Computed values

According to r2SCAN+D3(BJ), Br3 C1 F3 Ge1 (C2/m, no. 12) has a hole effective mass (harmonic mean over directions) of 1.982 mₑ.

According to DFT (r2SCAN), Co2 O4 Pt1 Si1 (Fmm2, no. 42) has a hole effective mass (harmonic mean over directions) of 1.349 mₑ and a largest on-site spin moment of 2.551 Bohr magnetons.